r2SCAN+rVV10 predicts that Cs2YbBr4 [I4/mmm] has a theoretical E_g^dir of 0.71 eV and a theoretical electronic band gap E_g with SOC included of 0.19 eV.
r2SCAN+rVV10 gives HgIn4Se3 [Pmn21] a density of states at the Fermi energy of 0.013 per eV per atom.
r2SCAN meta-GGA predicts that Rh2In2Ga [Immm] has a volume of 17.6 Å³ per atom.
r2SCAN meta-GGA predicts that ZrNbAs [Pnma] has an ε′(633 nm) of 4.1 and an imaginary part of the relative permittivity at 633 nm of 24.
r2SCAN meta-GGA predicts that TiIrPdZn [I-4m2] has an ε′(633 nm) of 8.3 and an imaginary part of the relative permittivity at 633 nm of 26.
r2SCAN+rVV10 shifted to the HSE06 gap gives KBe2NpBr8 [R-3] a refractive index in the long-wavelength limit of 1.80, a high-frequency dielectric constant of 3.23, a real refractive index (589 nm) of 1.83, a long-wavelength Δn of 0.023, an optical birefringence at 589 nm of 0.028 and a constringence of 37.
r2SCAN meta-GGA gives Hf4GeP [P4/mcc] an abs(C_Q) for Ge of 59.3 MHz, a highest nuclear quadrupole resonance frequency of germanium of 9.88 MHz, a zz component of the P electric-field-gradient tensor in its principal axis system of 6.88 ×10²¹ V/m² and a quadrupole asymmetry parameter for phosphorus of 0.00.
r2SCAN meta-GGA predicts that AgGa5Se4S4 [P-42m] has a shear modulus of elasticity of 20.4 GPa, a Young's modulus of 52.5 GPa, a Poisson ratio (ν) of 0.29, a ρ of 4.54 g cm⁻³, an incompressibility K of 40.6 GPa and a universal anisotropy factor A_U of 1.0.